According to r2SCAN, V(Si) (q = 0) in rhombohedral GeSi7C8 (R3m, #160) (under silicon-rich conditions) has an energy of formation of 4.76 eV.
At the RPBE level, a (001)-oriented surface of monoclinic Mn-Pd-Hg compound MnPd5Hg2 (C2/m, #12) shows a RPBE-calculated hydrogen adsorption energy ΔE_H* of -0.02 eV.
According to band alignment (HSE06, as a correction to r2SCAN+rVV10), the (100) surface of Tl2Nb4O11 (C2) (against: water) has an energy difference EC − E(H⁺/H₂) at pH 7 (HSE06, vacuum scale) of 0.62 eV, a band-edge overpotential for oxygen evolution χ(O₂) at pH 7 (HSE06) of 1.15 eV and a limiting overpotential available for splitting neutral water on the most stable crystal face at the HSE06 level of 0.62 eV.
According to r2SCAN, tetragonal KIn(O2)F2 (P4_2/mmc, #131) has a crystal density of 4.66 g/cc, a ΔE vs. competing phases of 306 meV/atom and an atomization energy per atom of 3.66 eV per atom.
According to r2SCAN, InAlSeS (C2/c) has a shear modulus G of 7 GPa and an elastic modulus of 19 GPa.
At the HSE06 level, tetragonal promethium cadmium fluoride (PmCd2F7) (I4/m, #87) (remark: 4f levels left out) shows a calculated smallest direct gap of 6.17 eV and a calculated SOC-corrected band gap of 6.12 eV.
According to PBEsol, cubic magnesium rhodium arsenide (Mg5Rh6As6) (Im-3m, #229) has a magnetic moment per atom of 0.00 Bohr magnetons per atom.
According to r2SCANh, rhombohedral Ga15Al16Ge2As31 (R3m, #160) (non-spin-polarized) has a volume of 22.8 Å³ per atom.